Simulation summary

Formula; System; Theory; Remark; +2/0 CTL referenced to the VBM of amorphous Al2O3 [eV]
a-Al2O3/a-SiO2 interface with a nearby oxygen vacancy; 5.2 Å deep in the a-Al2O3 layer measured from interface 1, bonded to 4 Al; DFT (r2SCAN); "one site in one model; the glass itself may hold the carrier; a nearby site is lower; a lower state of another sort isn't counted; includes a wider rearrangement of the stack; a lower structure may be missing; the same calculation in HSE06 missed its lab check"; 3.46